Computed values

According to r2SCAN+rVV10, a surface Ru atom (bonded to 9 Ru, and to Si of the adsorbate; 0.1 Å below the adsorbate-free surface's top heavy atom) beside reacted Si2Cl6 (split into ClSi (on Ru), 3 × Cl (on Ru) and Cl2Si (on Ru)) on pristine Ru(0001) (coverage 0.99 per nm²) (remark: other products may be lower) has a smallest bond length d(Ru–Ru) of 2.54 angstrom, an upper end of the Ru–Ru bond-length range of 2.75 angstrom and a r(Ru_surf–Si_ads) of 2.25 angstrom.